Computed values

RhHCl₂ + H → RhCl₂ + H₂ reaction with all species adsorbed on Al/Rh-terminated RhAl(110) / rev-vdW-DF2 / rhodium-hydrogen distance in the activated complex (bond being broken): 2.14 Å / d$_{TS}$(H–H) of the forming bond: 1.07 Å / magnitude of the TS imaginary frequency with the slab atoms held fixed: 440 cm⁻¹ / transition-state net Bader charge of the adsorbate: -1.53 e / ΔZPE‡ (forward): -0.05 eV